DFT results

When Al4Zn3AuBa2 [P-4m2] is calculated with r²SCAN, the Re ε_r at 633 nm wavelength is -3.6 and the imaginary part of the relative permittivity at 633 nm is 21. When CsCo2P6O18 [C2/m] is calculated with r2SCAN+U, the heat of formation is -2.26 eV atom⁻¹. We ran r2SCAN+U on Ca2NiMnO6 [P312] and found that its volume is 12.4 A^3/atom. When Ga2AgSrGe [Imm2] is calculated with r²SCAN, the intraband plasma frequency is 4.48 eV, the rms electron group velocity at E_F is 8.35 ×10⁵ m/s, the product of resistivity and mean free path is 21.6 ×10⁻¹⁶ Ω m², the minimum plasma frequency is 3.59 eV, the maximum plasma energy ħω_p is 5.21 eV and the best-axis ρλ is 16.3 ×10⁻¹⁶ Ω m². We ran r²SCAN on Cr2EuKO8 [C2/m] and found that its depth of the other spin channel's band edge below the valence band maximum is 0.38 eV and its spin splitting between the conduction band edges is 2.06 eV. When GaAu2NiO4 [P-3m1] is calculated with r2SCAN+U, the intraband plasma frequency is 2.54 eV, the rms electron group velocity at E_F is 2.94 ×10⁵ m/s, the product of resistivity and mean free path is 27.0 ×10⁻¹⁶ Ω m², the minimum plasma frequency is 0.79 eV, the maximum plasma energy ħω_p is 3.06 eV and the best-axis ρλ is 19.5 ×10⁻¹⁶ Ω m². When RhBa4O6 [R-3c] is calculated with r²SCAN, the electron effective mass in the ab plane is 25 m₀. When CaCu2Al3 [Cmcm] is calculated with r²SCAN, the electronic DOS at the Fermi energy is 0.17 per eV per atom.